First-principles data

diffusion of the pair of substitutional Si and a vacancy on Ru sites along the Σ5 (210)[001] symmetric tilt grain boundary in CsCl-type RuAl / RPBE (remark: not checked against measurements) / segregation energy from the same defect in bulk RuAl (negative if bound) -2.74 eV
2×1-reconstructed 3C-SiC(001) surface, otherwise fully H-terminated, reaction N2(g) → N2* (addition to dangling bonds; one N atom bonds to each site) at the two atoms of one dimer (bare Si and bare Si), surface cell area 1.52 nm² / r2SCAN+rVV10 (remark: not checked against measurements; one of the step's bonds has already formed) / adsorption energy before reaction (negative if bound) -0.27 eV
MoSi2 (I4/mmm), randomly placed Mo atoms on Si sites, 5.8 per 100 lattice sites, or 9% of the Si sites, begun with parallel moments / PBEsol (remark: relaxed without spin) / root-mean-square displacement of the atoms from their lattice sites 0.13 Å / largest principal strain against the perfect crystal at equal volume (in any cell, uncertain by up to 2 points) 1.3 %
OH-terminated amorphous InGaZnO₄ (6.9 OH nm⁻²), band of the O-H stretch of OH bonded to Ga (one mode per cell) at the reacting site before the step O-H* + SiMe3(NMe2) → O-SiMe3* + HNMe2, 1.2 nm² supercell / r2SCAN+rVV10 (remark: such values missed their lab check in r2SCAN+rVV10; one small patch, and a learned potential made the glass) / harmonic wavenumber 3814 cm-1 / anharmonic wavenumber (Morse estimate) 3628 cm-1 / harmonic wavenumber with D in place of H 2776 cm-1
amorphous SiO₂ on an amorphous InGaZnO₄ substrate, Ga atom (bonded to 5 O at 1.87 to 2.07 Å; bonded to the added O; 2.9 Å into the amorphous InGaZnO4 from the interface) at interstitial O (charge -2; 4.4 Å into the amorphous InGaZnO4 from the interface) in a stack / HSE06 (remark: one small model of the interface; atoms move off their sites) / intrinsic-atomic-orbital (IAO) charge of Ga (ground state) 0.97 e
bare NiAl (110) substrate, Cl atom (bonded to W, and to Al of the surface; Cl-W 2.43 Å, Cl-surface Al 2.34 Å; one of 2 alike) of intact adsorbed WOCl4, surface coverage 1.08 nm⁻² / r2SCAN on r2SCAN+rVV10 geometries (remark: partly dissociated, with a bond stretched by over 18%) / Bader charge of Cl (ground state) -0.69 e / Bader charge of Cl (with the core hole, counting its charge) -0.08 e / adsorbate's gain of Bader electrons with the core hole (which overstates the charge transfer) 0.62 / range of the initial-state Cl 2p3/2 shifts over the like atoms (highest less lowest) 0.10 eV
wurtzite AlN (P63mc), Mg on Al's site next to Y on Al's site, in its lowest form at each charge / DD-r2SCAN (remark: not checked against measurements) / lowest principal value of the elastic dipole (positive if it expands the crystal) (charge 0) 15.1 eV / middle principal value of the elastic dipole (positive if it expands the crystal) (charge 0) 26.5 eV / highest principal value of the elastic dipole (positive if it expands the crystal) (charge 0) 27.5 eV
Au_5 cluster on a 1T-PtSe₂ monolayer, most stable three-dimensional or standing geometry / r2SCAN+rVV10 / shortest Au-Au distance within the cluster 2.63 Å / shortest distance to a surface Se atom 2.41 Å / net Bader charge on the cluster -0.06 e / net Hirshfeld spin moment on the cluster 0.0 μB / adhesion energy against the free cluster frozen in this shape (positive if bound) 3.22 eV
clean (111) surface of palladium, C atom (bonded to H, 2 C and Ru; C-C 1.44 to 1.48 Å, C-Ru 2.14 Å; one of 2 alike) of intact adsorbed Ru(EtCp)2, surface coverage 0.95 nm⁻² / RPBE ΔSCF on r2SCAN+rVV10 geometries (remark: not checked against measurements; partly dissociated, with a bond stretched by over 18%) / core-level C 1s binding-energy shift (relative to C bonded to H, 2 C and Ru in gaseous Ru(EtCp)2, a mean over 2 such atoms, after adding the adsorbate-free surface's work function) -0.72 eV
hafnium(IV) silicate (I4₁/amd, no. 141), phosphorus-titanium pair (PSi–TiHf), charge +1, C2v symmetry, atom: the defect's P, with 4 O as neighbours / r²SCAN / on-site force constant (stiffest axis, with all other atoms held) 72.3 eV/Å² / on-site force constant (middle axis, with all other atoms held) 58.6 eV/Å² / on-site force constant (softest axis, with all other atoms held) 53.9 eV/Å²
the transition state of the gas-phase ligand exchange NbI5 + SiH(CH3)3 → NbHI4 + SiI(CH3)3, singlet path / ωB97X-D3(BJ) / magnitude of the imaginary frequency 152 cm-1 / Nb-Si distance (additional bond between the two reactants) 3.45 Å / Nb-Si Mayer bond order (additional bond between the two reactants) 0.16 / total Hirshfeld charge on the first reactant's atoms -0.06 e
clean Si(111)-2×2 with adatoms, band of the Si-Si stretch of SiH3 bonded to Si (mixed with the motion of the slab's own bonds; one mode per cell) at the reacting site after the step SiH4(g) → SiH3* + H* (at an adatom and the nearest rest atom (bare Si and bare Si)), 1.5 nm² cell / r2SCAN+rVV10 (remark: not checked against measurements; the product may have lower forms) / infrared intensity (per cell, field normal to the surface) 0.0 km/mol
Ir(C₂H₄) adsorbate on Ir(100) / rev-vdW-DF2 / net Bader charge on the adsorbate 0.09 e / work function change on adsorption (one adsorbate per 1.19 nm²) -0.68 eV / highest harmonic wavenumber of the adsorbate 3112 cm-1
anatase titanium(IV) oxide (I4₁/amd, no. 141), substitutional bismuth on the titanium site (BiTi), charge 0, spin 1/2, about D2d symmetry, nucleus: O with 2 Ti at 1.97 to 1.99 Å and 1 Bi at 2.18 Å, 2.18 Å from the atom with the most spin, mean of 2 alike / HSE06 (remark: this charge is never the stable one) / net p spin on the atom (in its PAW sphere) 0.095 electrons
wz-AlN:Ga,La with 12.5% Ga and 12.5% La as percentages of all cation sites, stress-free, one Al₃₆Ga₆La₆N₄₈ SQS, homogeneous ferroelectric reversal along the path through the layered-hexagonal nonpolar reference / r2SCAN+rVV10 / volume per cation site (at the transition state) 22.53 Å³ / c/a ratio (at the transition state) 1.327 / calculated band gap (at the transition state) 2.21 eV
amorphous In-Ga-Zn-O (In:Ga:Zn = 2:3:1), H atom (neighbours Ga at 1.62 Å (which has 4 O), In at 2.27 Å (5 O); nearest O at 2.55 and 2.62 Å) at an O vacancy holding one H (charge -1; as H on metal; the missing O was bonded to 2 In and 2 Ga; nearest metals Ga at 1.8 Å, In at 2.4 Å, Ga at 2.5 Å, In at 3.1 Å and In at 3.3 Å) / r²SCAN (remark: such values missed their lab check, which had only other elements; a learned potential made the glass; it may ionize in a larger cell; metals trap two of the electrons, and in HSE06 such forms are almost never as stable as charge +1) / quadrupole coupling C_Q of ²H 0.063 MHz / field-gradient asymmetry η 0.17